First-principles data

HfPt2Ru2Sb4Ti3 (No. 5) was studied in SevenNet-l3i5 (machine-learned potential), where its enthalpy of formation equals -0.75 eV per atom.
Within r2SCAN meta-GGA, Pb4SeSn2Te5 (No. 156) is found to have an enthalpy of formation of -0.45 eV per atom.
Within rVV10, Cl3Sn (No. 12) (under 8 GPa pressure) (remark: doubtful: the cells may differ in a second way, such as a distortion that only some of them made, so their differences needn't come from the stated change) is found to have a lowest optical phonon frequency at Γ (imaginary shown as negative) of -43.04 cm⁻¹.
Within optB88-vdW, zinc tin antimonide (ZnSnSb2) (No. 122) (biaxial ε∥ = +1.5%, (110) plane) is found to have an average volume per atom of 33.2 Å^3/atom.
2H-tungsten telluride was studied in rVV10, where its average volume per atom equals 26.6 Å^3/atom.
Within HSE06 hybrid DFT, Au3NbTe4 (No. 215) (biaxial ε∥ = -3%, (110) plane) is found to have a calculated band-gap energy of 1.41 eV.
Within HSE06 hybrid DFT, Mg2Pb3S3Se2 (No. 166) (biaxial ε∥ = -2%, (10-10) plane) is found to have a strain perpendicular to the (10-10) plane of 1.938 %.
Within WC, CuIr2Ti (No. 123) is found to have an average volume per atom of 13.6 Å^3/atom.